DFT results

Compound, Space group, System, experiment, Method, Result
SrZrTeO6, P312, -, -, SevenNet-l3i5 (machine-learned potential), E_f -2.3 eV/atom
HfZrV4Mo2C6, "Pm, #6", -, -, r²SCAN, density of states within about 0.4 eV of the Fermi energy 0.523 states/eV per atom
CrNi6Al, "P4/mmm, #123", -, -, MACE-MPA-0 (machine-learned potential), incompressibility 184 GPa
cyclododecasulfur (sulfur), -, under biaxial strain of +3% in the (001) plane, unstrained S (Fddd): band gap 2.5 eV, GW (G₀W₀@r2SCAN), theoretical E_gap 3.9 eV